DFT results

Q: What does DFT-r2SCAN give for Na5O4Y (P2_12_12, #18)?
A: The density is 2.96 g/cm³, the energy above competing phases is 105 meV/atom and the cohesive energy is 4.02 eV/atom.

Task: estimate the DFT-r2SCAN result for AlBe3F9Ne (R32, #155).
Answer: net moment 0.00 μB per atom